V_O near the a-Al2O3/a-InGaZn4O7 interface, 1.4 Å into the amorphous InGaZn4O7 from interface 2, at a site bonded to 2 In + 2 Zn, Fermi level at the VBM of amorphous InGaZn4O7, against O2 molecules; HISS (remark: one site in one model; not checked against measurements); E_f (q = +1): 1.75 eV; E_f (q = 0): 4.34 eV
thermal ALD of TaN on N-terminated ε-TaN(10-11) from TaCl5, then (CH3)2NNH2, doses: 10 Pa for 2 s then 100 Pa for 10 s, with 5 s purges; a mean-field microkinetic model on rev-vdW-DF2 (worse than guessing on published processes) (remark: this model missed its lab check; the model lacks some of a nitride's states, so a lack of growth may be false; saturation is unsure, as dense layers rebuild the surface; no growth of TaN, with solid C favoured; that may be false, as this functional puts deposition too far uphill; not yet steady); net N growth per cycle at 300 °C: 0.00 atoms/nm²; net Ta growth per cycle at 300 °C: 0.00 atoms/nm²
interstitial hydrogen in an a-ZrO2 stack contacted on both sides by TiN(001) electrodes, with an O excess of 5.2 nm⁻², 2.0 Å from the electrode's outer plane at interface 1, 8.6×10¹³ per cm²; r²SCAN (remark: one site in one model); number of electrons transferred from the defect to the electrode (Bader): 0.35; nearest-neighbor distance of the H atom, to O: 0.980 angstrom; Bader effective charge of the H atom (negative = electrons gained): 0.59 e
gas-phase dissociative ionization e⁻ + Et2S2 → CH3CH2SS + C2H5⁺ + 2 e⁻, parent molecule: diethyl disulfide; B2GP-PLYP-D3(BJ)//ωB97X-D3(BJ) (remark: not checked against measurements); thermodynamic threshold (T = 0 K): 10.46 eV
atomic Cl adsorbed on Rh(111) precovered with 6.0 I per nm², 1.01 nm² cell; r2SCAN+rVV10//rev-vdW-DF2 (remark: the same calculation in rev-vdW-DF2 missed its lab check on clean surfaces; the slab's lower magnetic state isn't used); adsorption energy E_ads (negative = bound): -3.11 eV; weakening of adsorption relative to the clean surface (positive if weaker): 0.70 eV
the reaction SiHCl2* → SiHCl* + Cl* on Ni(111); harmonic transition-state theory on rev-vdW-DF2 (remark: this method missed its lab check on barriers); log10 k_fwd (s⁻¹) at 200 °C: 12.0; log10 k_fwd (s⁻¹) at 300 °C: 12.1; log10 k_fwd (s⁻¹) at 400 °C: 12.1; log10 of the reverse rate constant in s⁻¹ at 300 °C, per site at unit coverages: 7.6
gaseous Al2(mmp)2Cl4, from the crystal with space group P21/c, 2 formula units per primitive cell, hypothetical packing copied from the Ga analogue; rev-vdW-DF2; permanent electric dipole moment (μ): 0.00 D; average Al-Cl bond distance: 2.158 angstrom; average Al-O bond distance: 1.929 angstrom
gas-phase reaction As(OiPr)3 → AsH(OiPr)2 + Me2CO; PBE0-D3(BJ); transition-state imaginary wavenumber (magnitude): 367 cm^-1; r‡(C···H), breaking: 1.307 angstrom; r‡(As···O), breaking: 2.183 angstrom; forming As-H bond length in the transition state: 1.784 angstrom
dimerized (100) surface of Si0.5Ge0.5 with (2×1) periodicity and one hydrogen atom adsorbed on each dimer atom, C atom (in CH3O2; bonded to 2 H and 2 O) of reacted HCOOH (turned into CH3O2 (with H from the slab, on Si)), coverage 0.82 per nm²; HSE06 ΔSCF on r2SCAN+rVV10 geometries (remark: one random arrangement of the alloy; other products may be lower); C 1s core ionization energy (relative to the vacuum level of the surface with no adsorbate, calibrated using one experimental peak): 292.55 eV
non-crystalline In–Ga–Zn oxide with [In]:[Ga]:[Zn] = 1:3:6, O atom (bonded to 1 In, 2 Ga and 1 Zn; 3.19 Å from the defect) at interstitial H (charge +1; as a hydroxyl; nearest metals Zn at 2.5 Å, Zn at 2.7 Å, In at 2.7 Å, Zn at 2.7 Å and Ga at 2.8 Å); r²SCAN (remark: such values missed their lab check; a learned potential made the glass; includes a lasting rearrangement of the glass); nuclear quadrupole coupling constant C_Q of ¹⁷O: 2.57 MHz; asymmetry parameter of the nuclear quadrupole interaction: 0.64
ligand redistribution Ir(CH2CHCH2)(CO)3(g) + Si2H6(g) → IrH(CO)3(g) + CH2CHCH2SiH2SiH3(g); transition-state theory with Eckart tunneling on r2SCAN-D4//ωB97X-D3(BJ) (remark: not checked against measurements; part of the path wasn't followed, so the barrier may be higher; one step's saddle wasn't found in DFT); log10(k∞/cm³ molecule⁻¹ s⁻¹) at 100 °C: -27.9; log10(k∞/cm³ molecule⁻¹ s⁻¹) at 200 °C: -25.1; log10(k∞/cm³ molecule⁻¹ s⁻¹) at 300 °C: -23.3; log10(k∞/cm³ molecule⁻¹ s⁻¹) at 400 °C: -21.9
a free-standing (001) film of 6 cation layers cut from polar orthorhombic (Pca21) HfO2, polar axis c, 1×2 cell, with 2 × (OH⁻ added on the positive face and H⁺ added on the negative face), doped with 2 Lu for Hf and 1 O vacancy per 52 Å² cell, dopants in the outermost cation layer at the polarization's positive face; one-shot HSE06 on r2SCAN+rVV10 orbitals and geometries (remark: not checked against measurements; includes a lasting rearrangement of the host); solution energy (taking up bixbyite Lu2O3 and giving off monoclinic HfO2): -0.060 eV per Lu